Compound	System	Theory	Remark	Energy of the initial state relative to the neutral site alone and H2O in the gas [eV]	Energy of the final state relative to the neutral site alone and H2O in the gas [eV]
intact Si–O bond close to the SiO2/polar-face 4H-SiC interface in model 3	0.2 Å into the amorphous SiO2 from interface 1, the Si face, (0001), of 4H-SiC against SiO2, total charge 0, reaction: Si-O + H2O → Si-OH + H-O	r2SCAN+rVV10	one path at one site in one model; not checked against measurements	-0.52	-0.68